Computed values

adsorbed RuCl4 on Al/Ru-terminated RuAl(110) by optB88-vdW//rev-vdW-DF2 (remark: the same calculation in rev-vdW-DF2 missed its lab check) -> chemisorption or physisorption energy (negative if bound) -5.86 eV, formation energy referenced to solid Ru and gas-phase HCl and H2 -4.22 eV
N2H4 adsorbed on Ru(10-15) precovered with 5.9 C2H5 per nm², 1.35 nm² cell by RPBE//rev-vdW-DF2 (remark: the same calculation in rev-vdW-DF2 missed its lab check on clean surfaces; the layer has a lower arrangement that the search missed; the search may have missed a lower arrangement of the layer) -> chemisorption or physisorption energy (negative if bound) 0.16 eV, adsorption energy penalty vs. the clean surface (positive = weaker binding) 1.35 eV
CH3CHCH2 on the (100) surface of iridium by optB88-vdW//rev-vdW-DF2 (remark: the same calculation in rev-vdW-DF2 missed its lab check) -> chemisorption or physisorption energy (negative if bound) -1.65 eV, formation energy referenced to gas-phase CH4 and H2 1.16 eV
acetylacetone (enol) adsorbed on β-Si3N4(0001) with 6.0 Cl and 6.0 NH per nm², coverage 0.67 per nm², intact by ωB97M-V//r²SCAN+rVV10 (remark: not checked against measurements) -> E_slab+ads − E_slab − E_ads,free -0.46 eV